| crystal | space group | case | theory | remark | isotropic ²⁹Si hyperfine parameter A$_{iso}$ [MHz] | anisotropic ²⁹Si hyperfine constant b (A∥ = a + 2b) [MHz] |
|---|---|---|---|---|---|---|
| alpha-quartz SiO2 | P3221 | Ga on Si's site next to Ge on Si's site, charge +1, spin 1, about C1 symmetry, nucleus: Si with 4 O at 1.58 to 1.70 Å, 3.57 Å from the atom with the most spin | DD-PBE0 on HSE06 geometries | the isotropic part lacks core polarization | 15.5 | 0.45 |
| Si | - | pair made of a substitutional Te atom and a substitutional Te atom, charge +1, spin 1/2, about C3v symmetry, nucleus: Si with 4 Si at 2.34 to 2.36 Å, 5.75 Å from the atom with the most spin, mean of 3 alike | DD-PBE0 on HSE06 geometries | probably depends on the cell's size; the isotropic part lacks core polarization | -17.4 | -0.35 |
| β-Si$_3$N$_4$ | - | pair made of a Ge-for-Si substitution and a Hf-for-Si substitution, charge -1, spin 1/2, about C1 symmetry, nucleus: Si with 4 N at 1.65 to 1.74 Å, 3.09 Å from the atom with the most spin | r2SCAN on HSE06 geometries | this charge is never the stable one; the isotropic part lacks core polarization | -58.5 | -3.00 |
| HfSiO4 | I41/amd | Si on Hf's site next to Y on Hf's site, charge -2, spin 1/2, about C1 symmetry, nucleus: Si with 3 O at 1.70 to 1.75 Å, part of the defect and with the most spin | DD-PBE0 on HSE06 geometries | the isotropic part lacks core polarization | -2473 | -53.6 |
| 4H-SiC | - | pair made of a Mg-for-Si substitution and a Mg-for-Si substitution, 4H polytype, charge +1, spin 5/2, on the hexagonal site of Si and the quasi-cubic site of Si, about Cs symmetry, nucleus: Si with 4 C at 1.84 to 1.88 Å, 3.89 Å from the atom with the most spin, mean of 2 alike | r2SCAN on HSE06 geometries | the isotropic part lacks core polarization | 9.53 | -0.18 |
| zinc-blende Si$_{0.5}$Ge$_{0.5}$ | F-43m, no. 216 | Fe-for-Si substitution, an ordered alloy, charge -1, spin 5/2, about Td symmetry, nucleus: Si with 4 Ge at 2.39 to 2.40 Å, 3.93 Å from the atom with the most spin, mean of 12 alike | PBEsol on HSE06 geometries | the ground state is unsure; the isotropic part lacks core polarization | -5.27 | -0.85 |